First-principles data

Calculations on V2WRh (P4/mmm) (on the lattice of Ti2WRh) with r2SCAN meta-GGA yield an average nearest-neighbour interatomic distance of 2.691 Å and a mean distance between the vanadium site and the 8 closest atoms of 2.707 Å.
With DFT (PBEsol), we obtain for zinc-blende BeSe (at 5 GPa) an ε(0) of 8.